[HSE06 hybrid DFT] α-quartz SiO2 (P3221), N on O's site next to P on Si's site, charge -1, spin 1/2, about C1 symmetry, nucleus: O with 1 Si at 1.60 Å and 1 P at 1.79 Å, 1.79 Å from the atom with the most spin (remark: this charge is never the stable one): isotropic ¹⁷O hyperfine coupling a = -118 MHz, axial ¹⁷O hyperfine coupling b (A∥ = a + 2b) = -32.3 MHz, quadrupole coupling eQVzz/h of ¹⁷O = -5.33 MHz, field-gradient asymmetry η = 0.69, net spin on the atom (in its Voronoi cell) = 0.196 electrons, net s spin on the atom (in its PAW sphere) = 0.014 electrons